First-principles data

Within r2SCAN meta-GGA, R3m InGaZnO₄ with 11.1% of the In atoms replaced by Hf (1.4×10²¹ cm⁻³) (periodically doped crystal, Ga and Zn segregated by layer, neutral dopants in a Cs configuration, cell held at the pristine r2SCAN size and shape, no spin-orbit interaction) (remark: not checked against measurements; another form is close in energy, and other methods may prefer it) is found to have a center of the conduction-band Hf d level relative to the valence band edge of 5.10 eV, a minimum energy E_min of the Hf d-derived band in the CB (vs. VBM) of 4.64 eV, a maximum energy of the Hf d band within the conduction band (VBM = 0) of 5.68 eV, a filling factor of the Hf d level inside the conduction band (CB) of 0.0 % and a proportion of the hafnium d level in the conduction band residing on hafnium of 42 %.
InGaZnO4 (R3m) with Hf on 6.25% of the Ga sites (7.7×10²⁰ cm⁻³) (crystal with Ga and Zn in separate layers, periodic array of neutral dopants, at the undoped r2SCAN lattice, no spin-orbit coupling) was studied in TASK on r²SCAN geometries (remark: not checked against measurements), where its center of the conduction-band Hf d level relative to the valence band edge equals 6.19 eV, its minimum energy E_min of the Hf d-derived band in the CB (vs. VBM) equals 6.01 eV, its maximum energy of the Hf d band within the conduction band (VBM = 0) equals 6.43 eV, its filling factor of the Hf d level inside the conduction band (CB) equals 0.0 % and its proportion of the hafnium d level in the conduction band residing on hafnium equals 44 %.
β-Ga2O3 (C2/m) with Hf on 1.67% of the Ga sites (6.3×10²⁰ cm⁻³) (periodic array of neutral dopants, site beside 6 O, at the undoped r2SCAN lattice, no spin-orbit coupling) was studied in LAK on r²SCAN geometries (remark: not checked against measurements), where its center of the conduction-band Hf d level relative to the valence band edge equals 6.02 eV, its minimum energy E_min of the Hf d-derived band in the CB (vs. VBM) equals 5.59 eV, its maximum energy of the Hf d band within the conduction band (VBM = 0) equals 6.39 eV, its filling factor of the Hf d level inside the conduction band (CB) equals 0.0 % and its proportion of the hafnium d level in the conduction band residing on hafnium equals 48 %.
Within LAK on r²SCAN geometries, Hf-doped β-Ga₂O₃ (C2/m, 4.17% of Ga sites substituted, 1.6×10²¹ cm⁻³) (neutral dopant in a periodic supercell, site coordinated by 6 O, undoped r2SCAN lattice parameters, Cs site symmetry, without SOC) (remark: not checked against measurements) is found to have a center of the conduction-band Hf d level relative to the valence band edge of 6.12 eV, a minimum energy E_min of the Hf d-derived band in the CB (vs. VBM) of 5.53 eV, a maximum energy of the Hf d band within the conduction band (VBM = 0) of 6.63 eV, a filling factor of the Hf d level inside the conduction band (CB) of 0.0 % and a proportion of the hafnium d level in the conduction band residing on hafnium of 56 %.
Within r2SCAN meta-GGA, hafnium-doped β-Ga₂O₃ (C2/m) at a doping level of 9.5×10²⁰ cm⁻³ (2.5% of the gallium sites) (neutral dopants periodically arranged on sites with 6-fold oxygen coordination, undoped lattice constants from r2SCAN, SOC omitted) (remark: not checked against measurements) is found to have a center of the conduction-band Hf d level relative to the valence band edge of 5.84 eV, a minimum energy E_min of the Hf d-derived band in the CB (vs. VBM) of 5.34 eV, a maximum energy of the Hf d band within the conduction band (VBM = 0) of 6.26 eV, a filling factor of the Hf d level inside the conduction band (CB) of 0.0 % and a proportion of the hafnium d level in the conduction band residing on hafnium of 52 %.